Within MACE-MPA-0 (machine-learned potential), ScIn2GaAl3N7 [Cm] is found to have an aggregate shear-wave velocity V_S of 3.795 km/s and a Debye characteristic temperature from elastic data of 541.6 K.

Within DFT (r2SCAN), the (110) surface of cubic AgAt [F4̄3m] (7.0 Å film) is found to have an average nearest-neighbour interatomic distance of 2.873 angstrom, a film thickness (nucleus to nucleus) of 5.209 angstrom and a min. internuclear distance of 2.864 angstrom.